orthorhombic WMo3Te8 (Pmm2), neutral tellurium vacancy (VTe) (site 3 of 4), 24-atom host supercell, chemical potentials taken from the elemental phases | DFT (LDA) (remark: doubtful: it includes the strain energy of another functional's geometry) | formation energy: 3.2 eV
zirconium sulfocarbide MAX phase (P63/mmc), neutral sulfur vacancy (VS), 32-atom host supercell | DFT (LDA) | density of states N(E) averaged over approximately EF ± 0.4 eV: 0.286 states/eV per atom
monoclinic SnGeSi4O12 (C2) | PBE+D3 (remark: doubtful: it includes the strain energy of another functional's geometry) | formation energy: -2.3 eV atom⁻¹
trigonal In2SeS (P-3m1), sheet, 2 ML | PBE+D3(BJ)-ATM | cleaving energy: 0.3 J m-2
monoclinic InAlN2 (Cm), lead-for-aluminum substitution (PbAl) (site 1 of 3), 1-in-9 replacement | DFT-r2SCAN | theoretical widest gap in the density of states around EF: 0.949 eV | theoretical highest occupied to lowest unoccupied eigenvalue gap: 0.000 eV; vs measured: Al0.5In0.5N (alloy, wurtzite, P63mc): optical gap = 2.56 eV (film, sputtered on sapphire, degenerate n-type 10^20-10^21 cm-3, Burstein-Moss shifted)
trigonal RhCo2 (P-3m1), (10-10) face, 4.5 Å thick film | DFT-PBEsol | density of states N(E) averaged over approximately EF ± 0.2 eV: 1.421 states/eV per atom | spin polarization around the Fermi energy: -46.24 % | maximum atom-resolved spin moment: 1.998 μ_B
tetragonal In3PAs2 (I-4m2), (100) face, 4.3 Å thick film | rev-vdW-DF2 (remark: doubtful: it includes the strain energy of another functional's geometry) | surface energy: 0.5 J m-2
beta-trigermanium tetranitride, (0001) face, 4.7 Å thick film | PET-MAD-S 1.6 (machine-learned potential) | surface energy: 2.3 J m-2